Simulation summary

According to HSE06, C on O's site with added F near the interface of amorphous SiO2 on amorphous InGaZnO4 (5.4 Å into the amorphous InGaZnO4 from interface 1) (remark: one site in one model; one charge is only metastable; includes a wider rearrangement of the stack; an unsure charge correction; this method missed its lab check) has an ε(+5/+4) − E_VBM, a-InGaZnO4 of 4.98 eV. According to HSE06, indium on the hafnium site near the interface of a-HfO2 on a-InGaZnO4 (within a-HfO2, 5.7 Å beyond interface 1, first shell of 7 O) (remark: one site in one model; a metastable level; involves a charge at which the stack's own anions bond to each other; not converged with the cell's size; this method missed its lab check) has an ε(+1/0) − E_VBM, a-InGaZnO4 of 2.36 eV, a conduction band minimum of amorphous InGaZnO4 minus the (+1/0) charge transition level of 0.27 eV, an ε(+1/0) − E_VBM, a-HfO2 of 1.94 eV and a conduction band minimum of amorphous HfO2 minus the (+1/0) charge transition level of 3.61 eV. At the HSE06 level, Se-decorated O vacancy near the interface of amorphous Al2O3 on amorphous InGaZnO4 (distance from interface 1 into the amorphous InGaZnO4: 0.2 Å) (remark: one site in one model; a metastable level; the glass itself may hold the carrier; the passivant doesn't stay bonded at the defect; includes a wider rearrangement of the stack; its depth differs with its charge; this method missed its lab check) shows an ε(+5/+4) − E_VBM, a-InGaZnO4 of 0.95 eV.